First-principles data

1. amorphous ternary oxide containing gallium and zinc in a mole ratio of 1 to 2, O atom (bonded to 1 Ga and 3 Zn; 3.32 Å from the defect) at interstitial H (charge -1; as a hydroxyl; nearest metals Zn at 2.5 Å, Ga at 2.5 Å, Zn at 2.6 Å, Zn at 2.7 Å and Zn at 3.0 Å): DFT-r2SCAN (remark: such values missed their lab check; a learned potential made the glass; metals trap two of the electrons, and in HSE06 such forms are almost never as stable as charge +1; includes a lasting rearrangement of the glass) ¹⁷O NMR quadrupolar coupling parameter C_Q -2.95 MHz, electric field gradient asymmetry parameter 0.74
2. As substituting for W in free-standing monolayer 2H-WSe₂: rev-vdW-DF2 (remark: not checked against measurements) formation energy when neutral (from solid As and bcc W) 4.21 eV
3. OH adsorbed on GaAs(110), with one OH on each top Ga and one H on each top As, 0.74 intact molecules per nm²: r2SCAN+rVV10 (remark: the surface is metastable, as it has a lower form; at best metastable, as a reacted form is lower in r2SCAN+rVV10; a bond of the surface opens) surface preparation energy (distortion to the adsorption geometry) 1.36 eV, adsorbate contribution to the deformation energy 0.00 eV, interaction energy of the strained adsorbate and surface in the distortion/interaction analysis -3.17 eV, nonlocal correlation contribution to the adsorption energy (dispersion) -0.12 eV, ΔE_ZPE on adsorption 0.15 eV, maximum adsorbate vibrational wavenumber (harmonic approximation) 3380 1/cm
4. hydroxylated m-HfO₂(1̄11) surface (OH coverage: 2.3 nm⁻² terminal, 2.3 nm⁻² bridging), those unreacted O-H bonds that were held in place (3 per cell) around the step O-H* + O-HfCl3* → (O)2HfCl2* + HCl (earlier: HfCl4 binds at O-H and loses Cl as HCl), 1.3 nm² supercell: finite-field PBEsol (remark: not checked against measurements; each bond is taken as a local mode) total infrared stretching intensity before the reaction step, polarised perpendicular to the surface 54 km/mol
5. gas-phase dissociative ionization e⁻ + NbCl4(OSiMe3) → NbCl4 + OSiMe3⁺ (rearranged) + 2 e⁻: r2SCAN-D4//ωB97X-D3(BJ) (remark: not checked against measurements) thermochemical threshold Eth(0 K) 10.21 eV
6. reaction Al(acac)Cl2* → AlCl2* + acac* on Al/Cu-terminated η2-CuAl(001) (axes b < c < a), acac: acetylacetonate: harmonic transition-state theory on rev-vdW-DF2 (remark: this method missed its lab check on barriers; the saddle has no imaginary mode on a rigid slab; the barrier may be too low, as DFT didn't follow the whole path) log10 of the rate constant of the forward reaction in s⁻¹ at 200 °C -2.6, log10 of the rate constant of the forward reaction in s⁻¹ at 300 °C 0.2, log10 of the rate constant of the forward reaction in s⁻¹ at 400 °C 2.2, log10 of the site-normalized backward rate constant in s⁻¹ at unit coverages, 300 °C 6.1, base-10 logarithm of the reactive sticking coefficient at 300 °C 0.0
7. isolated Co adatom on a pseudomorphic Ru monolayer on Mo(110): r2SCAN+rVV10 (remark: the adatom is partly embedded, or the surface buckles under it; probably depends on the cell's size; the added element's arrangement is assumed) exchange-reaction energy with a surface atom 0.536 eV
8. isolated slab with 6 metal-atom layers built from bulk ferroelectric Pca21 Hf₀.₅Zr₀.₅O₂ in the (111) orientation, polar axis c, Hf and Zr in alternate planes, with 1 × (OH⁻ added on the positive face and H⁺ added on the negative face), doped with 1 Si for Hf per 45 Å² cell, dopants in the outermost cation layer at the polarization's positive face: LDA on r2SCAN+rVV10 geometries (remark: the same calculation in r2SCAN+rVV10 missed its lab check) Si segregation energy relative to the slab centre (negative if favourable) -1.411 eV per Si